When Y₄SeS₂ in R3̄m is calculated with DFT (r2SCAN), the calculated band gap is 0.00 eV.
When Ni6InPdSn3Sb in Pmm2 is calculated with PBEsol+DMFT, the largest lasting moment of a d shell in the paramagnet is 0.094 μB, the largest instantaneous moment of a d shell is 0.979 μB and the mass enhancement of the quasiparticles is 1.331.
When Pt₂VTa₅ in P4̄m2 is calculated with r2SCAN+D3(BJ)-ATM, the density of states within about 0.4 eV of the Fermi level is 0.840 states/eV per atom, the spin polarisation near the Fermi level is 11.74 % and the largest spin moment on one atom is 1.220 μB.
When Mn on the Si site in sinoite (disilicon dinitride oxide) (1 in 16) is calculated with r2SCAN+rVV10, the substitution energy is 4.23 eV.
When the (101) face of Ti₂HfSi₂ in P4/mbm (6.0 Å film) is calculated with hybrid DFT (HSE06), the work function is 3.57 eV.
When Sn₃Ge₅Se₈ in Cm is calculated with PBE0, the calculated band gap is 2.03 eV.
When Sc on the Zr site in double perovskite ZrLa₂MgO₆ (1 in 4) is calculated with RS-DDH, the net spin moment of the cell is 1 μB and the largest spin moment on one atom is 0.198 μB.
When Sb on the Se site in AlZn₂AgSe₄ in I4̄2m (1 in 16) is calculated with DFT (PBEsol) (remark: doubtful), the net spin moment of the cell is 0.332 μB and the largest spin moment on one atom is 0.068 μB.